Computed values

DFT-PBEsol run on TiSiC2 (R3m, no. 160), R3m configuration, 50% heteroatomic pairs finished: energy relative to the R3m order with 25% unlike pairs = 47.42 meV/atom
Stillinger-Weber (force field) run on Cd2STe (R3m, no. 160), R3m configuration, 38% heteroatomic pairs finished: energy relative to the R3m order with 25% unlike pairs = 0.096 meV/atom
DFT-PBEsol run on Hg2SSe (R3m, no. 160), R3m configuration, 50% heteroatomic pairs finished: energy relative to the R3m order with 25% unlike pairs = 0.134 meV/atom
DFT-PBEsol run on Al8As3Sb5 (R3m, no. 160), R3m configuration, 12% heteroatomic pairs finished: energy relative to the R3m order with 25% unlike pairs = -0.790 meV/atom